Simulation summary

Within HSE06 hybrid DFT, La incorporated on the Be sublattice in wurtzite beryllium oxide (in the q = +1 charge state) is found to have a smallest eigenvalue of the on-site force-constant matrix of La of 26.2 eV/Å², a middle eigenvalue of the on-site force-constant matrix of La of 26.2 eV/Å² and an on-site force constant of La along the stiffest direction of 31.7 eV/Å².